Computed values

Formula & Space group & System & Method & Remark & Smallest-magnitude principal component of the indium-115 hyperfine interaction [MHz] & Principal ¹¹⁵In hyperfine coupling constant of intermediate magnitude [MHz] & ¹¹⁵In HFC tensor principal value of greatest magnitude [MHz] \\
\hline
bixbyite In$_{2}$O$_{3}$ & - & S-for-O substitution, charge +3, spin 1/2, about C1 symmetry, nucleus: In with 6 O at 2.11 to 2.22 Å, 4.84 Å from the atom with the most spin & hybrid DFT (HSE06) & this charge is never the stable one; the isotropic part lacks core polarization & -67.4 & -75.0 & -76.2 \\
InGaZnO$_{4}$ & P2/m, No. 10 & gallium–oxygen divacancy, Ga and Zn ordered in rows, charge 0, spin 1/2, on the O site with 2 Ga and 2 Zn at a mean 1.99 Å, about C1 symmetry, nucleus: In with 6 O at 2.10 to 2.26 Å, 4.75 Å from the atom with the most spin & hybrid DFT (HSE06) & the isotropic part lacks core polarization & -12.1 & -13.4 & -13.5 \\
Si & - & In-vacancy complex, charge -2, spin 1/2, about C2h symmetry, nucleus: In with 6 Si at 2.81 to 2.83 Å, part of the defect, 2.83 Å from the atom with the most spin & hybrid DFT (HSE06) & the isotropic part lacks core polarization & -328 & -342 & -350 \\